Computed values

Ga₄Hg₃Se₉ [P1] by r2SCAN+rVV10 => net magnetic moment 0.00 μB per atom
potassium tetrachlorochromate(II) [C2/m] by r2SCAN+rVV10 => net magnetic moment 0.00 μB per atom